Calculated properties

bare C54-TiSi2(001) versus amorphous SiO2 with 4.1 OH per nm², initial uptake of HfCl4 after the inhibitor aniline (100 Pa; a layer with a one-molecule gap in each cell wherever it stays), precursor at 10 Pa by transition-state theory on rev-vdW-DF2//r2SCAN+rVV10 (no better than guessing on published processes) (remark: this method missed its lab check on sticking probabilities; first steps on ideal surfaces, not a film's selectivity; one patch of a glass that a learned potential made; the limits are for a further step that takes 1 s or no time; the slab has a lower form; this approach missed its lab check on selectivity; uptake on TiSi2(001) is rough) → lower limit of log10(uptake rate on TiSi2(001) / uptake rate on SiO2) at 150 °C -13.7, lower limit of log10(uptake rate on TiSi2(001) / uptake rate on SiO2) at 250 °C -14.1, lower limit of log10(uptake rate on TiSi2(001) / uptake rate on SiO2) at 350 °C -14.0, upper estimate of the log10 relative uptake rate, TiSi2 (001) versus SiO2, at 150 °C -5.4, upper estimate of the log10 relative uptake rate, TiSi2 (001) versus SiO2, at 250 °C -4.9, upper estimate of the log10 relative uptake rate, TiSi2 (001) versus SiO2, at 350 °C -4.2